Computed values

SiC (P63mc), Ru migration by the interstitial mechanism, 4H, charge 0 / HSE06 / (0 0 1) in-plane migration barrier 1.70 eV
diamond-cubic C, Va_C-mediated B_C diffusion, charge state -1, unpaired electrons: 2 / HSE06 (remark: this method missed its lab check) / three-dimensional diffusion barrier 4.47 eV
In2O3 (Ia-3), Zr migration by the interstitial mechanism, bixbyite, charge +4 / r2SCAN (remark: In r2SCAN a form with the displaced host atom further from the guest, or the host further rearranged, lies up to 0.8 eV below the lowest compact form; The lowest form's or the saddle's largest moves, in the smaller cell and then in HSE06, add up to over 0.8 Å, so HSE06's value is less sure) / three-dimensional migration energy 1.69 eV
TeZn, diffusion of interstitial K, charge state +1 / RPA+ on r2SCAN's orbitals (remark: The lowest form's or the saddle's largest moves, in the smaller cell and then in HSE06, add up to over 0.8 Å, so HSE06's value is less sure; this method missed its lab check) / three-dimensional diffusion barrier 1.09 eV
alpha-BO₇PZn₃, Zn diffusion via vacancies, ion charge: 2, path: the easiest / r2SCAN on a learned potential's paths / activation barrier for hopping 0.79 eV
Y3Al5O12 (Ia-3d), C migration by the interstitial mechanism, garnet, charge -2 / r2SCAN / three-dimensional migration energy 1.34 eV
zinc blende BN, diffusion of interstitial As, charge state +5 / r2SCAN (remark: In r2SCAN a form with the displaced host atom further from the guest, or the host further rearranged, lies up to 1.0 eV below the lowest compact form; this method missed its lab check) / three-dimensional diffusion barrier 7.20 eV
hexagonal La₂O₃ (P3̄m1, no. 164), diffusion of interstitial Ar, charge state 0 / HSE06 / (0 0 1) in-plane migration barrier 0.55 eV
ZrO2 (P21/c), Pt migration by the interstitial mechanism, monoclinic, charge 0 / HSE06 (remark: The lowest form's or the saddle's largest moves, in the smaller cell and then in HSE06, add up to over 0.8 Å, so HSE06's value is less sure) / (1 0 0) in-plane migration barrier 2.31 eV
HfO2 (P21/c), Ta migration by the interstitial mechanism, monoclinic, charge +5 / HSE06 / E_mig along [1 0 1] 2.35 eV
orthorhombic N₂OSi₂, diffusion of interstitial Zn, charge state 0 / CCSD(T) embedded in RPA+ (remark: this method missed its lab check) / migration energy Em parallel to [0 0 1] 0.47 eV
CdTe, Va_Cd-mediated Mg_Cd diffusion, charge state -2 / r2SCAN / three-dimensional migration energy 1.00 eV / maximum saddle-point energy of jumps in which the solute moves 0.91 eV
SnO2, Cl migration by the interstitial mechanism, rutile, charge +1 / RPA+ on HSE06's orbitals (remark: this method missed its lab check) / migration energy Em parallel to [0 0 1] 0.77 eV
corundum Al₂O₃, diffusion of interstitial Cr, charge state +3, unpaired electrons: 3 / RPA+ on r2SCAN's orbitals (remark: 1 of the search's elastic bands or relaxations gave no result, which could hide a lower path; this method missed its lab check) / migration energy Em parallel to [0 0 1] 3.43 eV
HfSiO4 (I41/amd), Ti migration by the interstitial mechanism, zircon-type, charge +2, unpaired electrons: 2 / r2SCAN / E_mig along [0 0 1] 0.29 eV / upper-bound estimate of the three-dimensional migration energy barrier 2.74 eV
rhombohedral LiO₃Ta (R3c, no. 161), diffusion of interstitial Br, charge state -1 / r2SCAN (remark: In r2SCAN another form that isn't compact lies up to 0.5 eV below the one that the barrier counts from; The lowest form's or the saddle's largest moves, in the smaller cell and then in HSE06, add up to over 0.8 Å, so HSE06's value is less sure) / three-dimensional migration energy 1.25 eV
stannite Cu₂GeHgS₄, Cu diffusion via vacancies, ion charge: 1, path: the easiest / r2SCAN on a learned potential's paths / activation barrier for hopping 1.06 eV
Cu3TaTeSe3 (R3m), Cu migration by the vacancy mechanism, charge: 1, path: the easiest / HSE06 on a learned potential's paths / activation barrier for hopping 1.04 eV
Pt, diffusion of interstitial F / r2SCAN / three-dimensional migration energy 0.71 eV
GaN, diffusion of interstitial H, charge state +1 / HSE06 (remark: this method missed its lab check) / activation energy for migration in the (0 0 1) plane 1.06 eV
rock salt BrRb, Rb diffusion via vacancies, charge state -1 / r2SCAN / Em (shortest jump, 4.90 Å) 0.62 eV
orthorhombic F₃Y, Va_F-mediated O_F diffusion, charge state 0 / HSE06 (remark: this method missed its lab check) / three-dimensional diffusion barrier 0.44 eV
SeZn, diffusion of interstitial Ga, charge state +3 / r2SCAN / three-dimensional migration energy 1.90 eV
GaP, diffusion of interstitial B, charge state +1 / r2SCAN / three-dimensional migration energy 0.86 eV